Calculations on gaseous As(O)H2 (name: dihydridooxoarsenic) with ωB97M-V//ωB97X-D3(BJ) (remark: spin-contaminated) yield an As 4p contribution to the hole orbital after ionisation without geometry relaxation of 55 %, an O 2p contribution to the hole orbital after ionisation without geometry relaxation of 17 %, an As 4s contribution to the hole orbital after ionisation without geometry relaxation of 13 % and a H 1s contribution to the hole orbital after ionisation without geometry relaxation of 12 %.
Calculations on Zn-substituted Pbca ZrO₂ (antipolar orthorhombic), Zn/(all cations) = 3.12%, compensating O vacancy site fraction = 1.56% (clamped to the polar phase's (111) plane at 0% biaxial strain, in its own lowest orientation, one quasi-random Zr31ZnO63 cell) with r2SCAN+rVV10 (remark: not checked against measurements) yield a ΔE vs. polar Pca21 film of -7.8 meV per formula unit.
Calculations on the Y–Y complex (Y_Zr–Y_Zr) in zircon (ZrSiO₄) (charge -1, spin 1/2, about Cs symmetry, nucleus: O with 1 Si at 1.61 Å, 1 Y at 2.23 Å and 1 Zr at 2.23 Å, 2.97 Å from the atom with the most spin, mean of 2 alike) with DD-PBE0 on HSE06 geometries yield a Fermi contact hyperfine coupling a_iso of ¹⁷O of -3.56 MHz, an A_dip(¹⁷O) (A∥ = A_iso + 2A_dip) of -4.00 MHz and a net unpaired spin inside the atomic Voronoi polyhedron of 0.021 electrons.
With LC-ωPBE-D3(BJ)/SMD//B3LYP-D4, we obtain for the aqueous cleavage of the Si-O bond of Si-OH at a bridgehead of the cage Si(OSiH2O)3SiH (a cluster model of SiO2) by water (3 further explicit waters, in pure water, associative path) (remark: this method missed its lab check) a largest free energy barrier at 25 °C measured from the reactants or any preceding minimum of 83.7 kJ mol⁻¹ and a log10 of the reaction rate per bond in 1/s from the Eyring equation for pure water at 25 °C of -1.9.
Calculations on [Ca(C₆H₅O₂)(H₂O)₅]⁺ + H₂O ⇌ [Ca(C₆H₄O₂)(H₂O)₆] + H⁺ (aq) (ligand, in any protonation state: catecholate) with PBE0-D3(BJ)/SMD//B3LYP-D4 with no outer waters and a literature proton hydration energy (remark: the same calculation in ωB97M-V/SMD missed its lab check; the method's mean absolute error on like measurements is 4.1 log units) yield an acidity constant pK_a at 25 °C of 13.8.
Calculations on acid hydrolysis of the Ta–O bond in the Ta₂O₅ cluster model TaO(OH)₂-OTaO(OH)₂ by aqueous H₃O⁺ (2 further explicit waters, etchant at 1 mol/L, hydrolysis) with LC-ωPBE-D3(BJ)/SMD//B3LYP-D4 (remark: this method missed its lab check; the change with temperature is unreliable; rough, as its top isn't a saddle; the metal has fewer neighbors than in many solids, so may react far more easily than its film; the metal may hold too few waters; ωB97M-V's barriers on metals are below measured ones; forms with a further bridge, which can be much lower, were left out) yield a log10(k_Eyring/s⁻¹) per bond at 80 °C with 1 mol/L etchant of 4.6 and a log10(k_Eyring/s⁻¹) per bond at 160 °C with 1 mol/L etchant of 6.2.
With HSE06-D3(BJ)//r2SCAN+rVV10, we obtain for the reaction Al* + NMe3(g) → Al(NMe3)* at a top Al atom (originally bonded to 6 F) on six-coordinate site of α-AlF₃(011̄2) (1.92 nm² cell) (remark: not checked against measurements; a state may be metastable) a ΔE_rxn for the ligand-uptake step of -1.54 eV.
With HSE, we obtain for Fe on Hf's site in HfSiO4 in I41/amd (charge -2, spin 2, about D2d symmetry, nucleus: O with 1 Si at 1.63 Å and 2 Hf at 2.08 to 2.32 Å, 4.56 Å from the atom with the most spin, mean of 4 alike) a smallest-magnitude principal value of the ¹⁷O hyperfine tensor of -0.28 MHz, a principal component of A(¹⁷O) with the second-largest magnitude of -0.30 MHz, a largest-magnitude principal value of the ¹⁷O hyperfine tensor of -0.77 MHz and a core spin-polarisation contribution to A_iso(¹⁷O) of 0.03 MHz.